{"compound": "HfZrTiTeSe₅", "space_group": "Cm", "method": "LDA", "remark": "doubtful: it includes the strain energy of another functional's geometry", "formation energy from the elements [eV atom⁻¹]": -1.21}
{"compound": "La₂AsSe", "space_group": "Pmmn", "system": "neutral vacant La site (next to 2 As and 4 Se), 32-atom cell, from the pure elements", "method": "PET-OMat-S (machine-learned potential)", "formation enthalpy [eV]": 2.85}